DFT results

According to HSE06, Sn4Se2STe in Cmmm has a cell volume per atom of 27.4 Å3/atom. At the MS-B86bl level, NbVPt2 in P4/mmm, #123 shows a cell volume per atom of 14.9 Å3/atom. At the PET-OMat-S (machine-learned potential) level, VPd6In in P4/mmm, #123 shows a cell volume per atom of 15.5 Å3/atom. According to HSE06+D3(BJ), I8BrCl3 in P1, #1 has a cell volume per atom of 38.3 Å3/atom.